Na2BeI4 [I-42m] by r2SCAN+rVV10 → formation energy per atom -1.0 eV/atom
BaZrN<sub>2</sub> [Pna2<sub>1</sub>, No. 33] by DD-RSH-CAM with spin-orbit coupling → offset of the lowest direct gap above the band gap calculated with DD-RSH-CAM 0.03 eV
Ti<sub>3</sub>VO<sub>6</sub> [R-3, No. 148], element: H by r²SCAN → mean binding energy of hydrogen atoms in the host's interstices -0.56 eV, ΔV/V<sub>0</sub> on H insertion 17.5 %
Sm<sub>3</sub>ReO<sub>8</sub> [P2<sub>1</sub>/c, No. 14] by r²SCAN → incompressibility 152 GPa
MgCdAs4 [P2221], (122) surface by r²SCAN (remark: may be polar) → specific surface energy 0.6 J/m^2
BiAlAsO$_6$B [P1] by r²SCAN → incompressibility 29 GPa
Y<sub>4</sub>Bi<sub>3</sub>Sb [Pm-3m, No. 221] by r2SCAN+rVV10 → net magnetic moment μ 0.0 μB/atom
TaNi<sub>13</sub>Pd<sub>2</sub>Al<sub>4</sub> [P4/m, No. 83], neutral nickel monovacancy (VNi), under nickel-rich conditions by r²SCAN → formation enthalpy 1.6 eV